DFT results

PBEsol (partly with r2SCAN force constants) + T-matrix and Boltzmann transport run on 3C-SiC in F-43m, P_i center, defects of charge +1 at 1 × 10²⁰ cm⁻³, no scattering by free electrons or holes (remark: the same calculation in r2SCAN missed its lab check on dopants that give free carriers; the defect's scattering is probably a little low; may not be converged in the phonon mesh; from a small supercell, whose images affect the defect strongly) finished: relative reduction in κ_ph (300 K) = 64 %, increase in thermal resistivity at 300 K = 3.7 m K/kW